Simulation summary

According to HSE06 on r2SCAN geometries, a Zn atom (bonded to 4 O; to 5 O without the defect; 2.39 Å from the defect) at an O vacancy (charge 0; the missing O was bonded to 4 Zn; nearest metals Zn at 1.5 Å, Zn at 1.8 Å, Zn at 2.0 Å, Zn at 2.4 Å and Zn at 3.2 Å) in a-In-Zn-O (cation ratio In:Zn = 1:5) (remark: such values missed their lab check; a learned potential made the glass) has a ⁶⁷Zn NQCC (C_Q) of -19.2 MHz.

At the r2SCAN ΔSCF level, interstitial F in CaF2 [Fm-3m] (charge -1, atom: Ca with 9 F at 2.34 to 2.59 Å, 2.6 Å from the defect) (remark: such values missed their lab check, which had only other elements) shows a Ca 2p binding energy shift with respect to the pristine bulk of -0.44 eV, a Ca 2p initial-state CLS vs. defect-free bulk of -0.39 eV and a ΔEB(Ca 2p) due to final-state effects (vs. the pristine host) of -0.05 eV.

At the PBEsol on HSE06 geometries level, a Pt dopant on a Si site (Pt_{Si}) in α-quartz silica [P3221, No. 154] (charge +1, spin 1/2, about C2 symmetry, nucleus: Pt with 4 O at 1.83 to 1.89 Å, part of the defect and with the most spin) (remark: transition-metal guests' couplings missed their lab check; the ground state is unsure; the orbital term is left out, and may be large) shows an anisotropic ¹⁹⁵Pt hyperfine coupling constant b (A∥ = a + 2b) of -79.5 MHz.

At the r2SCAN+rVV10 level, benzaldehyde adsorbed on amorphous HfO2 with 6.7 OH per nm² (molecular adsorption, coverage 0.84 nm⁻²) (remark: one small patch, and a learned potential made the glass) shows a min. d(O–Hf), adsorbate O to surface Hf of 2.36 angstrom, a largest change in carbon-oxygen bond length on adsorption of 0.021 angstrom, a largest change in C-C bond length on adsorption of -0.019 angstrom and a largest change in carbon-hydrogen bond length on adsorption of -0.015 angstrom.

At the CCSD(T)//ωB97X-D3(BJ) level, gaseous TaBr5 (name: tantalum pentabromide) (remark: not checked against measurements) shows a vertical ionization potential of 10.04 eV, an adiabatic ionization energy (rearranged cation) of 9.31 eV, a vertical electron affinity (VEA) of 2.56 eV, an adiabatic electron affinity of 2.83 eV and a vertical detachment energy of the anion of 2.90 eV.

At the harmonic transition-state theory on rev-vdW-DF2 level, amidinate transfer from Al(Me-amd)I* to the Al/Ir-terminated IrAl(110) surface to give AlI* and Me-amd* (Me-amd: N,N'-dimethylacetamidinate) (remark: this method missed its lab check on barriers; DFT didn't follow the whole path) shows a lg(k_fwd/s⁻¹) at 200 °C of 5.1, a lg(k_fwd/s⁻¹) at 300 °C of 6.2, a lg(k_fwd/s⁻¹) at 400 °C of 6.9 and a log10 of the reverse reaction rate per site in s⁻¹ at unit coverages and 300 °C of 11.7.

At the r2SCAN level, an O atom (bonded to 1 In and 3 Zn; 3.93 Å from the defect) at an O vacancy (charge 0; the missing O was bonded to 2 In and 3 Zn; nearest metals Zn at 2.0 Å, In at 2.0 Å, Zn at 2.1 Å, In at 2.2 Å and Zn at 2.5 Å) in a-In-Zn-O (cation ratio In:Zn = 1:2) (remark: such values missed their lab check; a learned potential made the glass; it may ionize in a larger cell) shows a ¹⁷O QCC (C_Q) of 2.16 MHz and a ηQ of 0.88.

According to r2SCAN, an In atom (bonded to 6 O; to 5 O without the defect; 3.76 Å from the defect) at an O vacancy holding one H (charge -1; as H on metal; the missing O was bonded to 1 In, 1 Ga and 2 Zn; nearest metals Zn at 2.0 Å, In at 2.1 Å, Zn at 2.3 Å, Ga at 2.4 Å and Zn at 2.9 Å) in amorphous In-Ga-Zn oxide (In:Ga:Zn = 5:1:6) (remark: such values missed their lab check, which had only other elements; a learned potential made the glass; it may ionize in a larger cell; metals trap two of the electrons, and in HSE06 such forms are almost never as stable as charge +1; the sign means little, as η is near 1) has a QCC C_Q for In-115 of -172 MHz and a ηQ of 0.93.

According to PBEsol, W substituting for Sc at the Σ5 (210)[001] symmetric tilt grain boundary in L12 Al3Sc (one solute atom per 1.12 nm²) (remark: not checked against measurements) has a Δ(2γ_int) per solute atom in the Rice-Wang model, solute at its most stable site on either fracture surface (negative = embrittling) of -0.28 eV.

According to LAK on r2SCAN geometries, an O atom (bonded to 4 Zn; 3.17 Å from the defect) at an O vacancy holding two H (charge +2; as one H on metal and a hydroxyl; the missing O was bonded to 2 Ga and 1 Zn; nearest metals Ga at 1.8 Å, Zn at 1.9 Å, Ga at 2.0 Å, Ga at 3.2 Å and Ga at 3.4 Å) in amorphous In-Ga-Zn oxide (In:Ga:Zn = 1:1:4) (remark: such values missed their lab check; a learned potential made the glass) has a ¹⁷O QCC (C_Q) of -2.56 MHz.

At the r2SCAN level, an O atom (bonded to 3 Ga; to 2 Ga and 1 Zn without the defect; 3.87 Å from the defect) at an O vacancy holding one H (charge +1; as H on metal; the missing O was bonded to 2 Ga and 1 Zn; nearest metals Ga at 1.9 Å, Ga at 2.0 Å, Ga at 3.2 Å, Ga at 3.3 Å and Zn at 3.5 Å) in a-Ga-Zn-O (cation ratio Ga:Zn = 5:1) (remark: not checked against measurements; a learned potential made the glass; without the cell's charged background, about 0.2 eV higher per unit of positive charge; with the core hole its sign may differ) shows an O 1s binding energy shift without final-state effects, relative to the O average in the defect-free film of -0.36 eV and an initial-state O 1s core-level shift (CLS) from the same atom's binding energy in the pristine structure of -0.38 eV.

According to r2SCAN-D4//ωB97X-D3(BJ), gaseous tmeda (name: tetramethylethylenediamine) (remark: this method's mean absolute error is over its lab check's limit) has a vertical ionization potential of 7.43 eV.

According to PBEsol, the Σ13 (510)[001] symmetric tilt grain boundary in diamond-cubic Si (remark: not checked against measurements; a lower structure may exist) has a grain-boundary energy, γGB of 0.583 J/m2.

At the rev-vdW-DF2 level, vanadium diphosphide (VP2) [C2/m, No. 12] (remark: not checked against measurements) shows a ΔHf(298 K) from V(s) and P(s, black), harmonic approximation of -0.656 eV per atom.

According to ωB97M-V//ωB97X-D3(BJ), the gas-phase dissociative electron attachment e⁻ + SnCl2(OiPr) → SnCl(OiPr)⁻ + Cl (remark: not checked against measurements) has a minimum energy thermochemically required for the reaction at 0 K of 0.70 eV.

According to B2GP-PLYP-D3(BJ)//ωB97X-D3(BJ), the gas-phase dissociative electron attachment e⁻ + RuMeCl → RuMe + Cl⁻ (remark: not checked against measurements; a ground state's spin is unsure) has a minimum energy thermochemically required for the reaction at 0 K of 0.11 eV.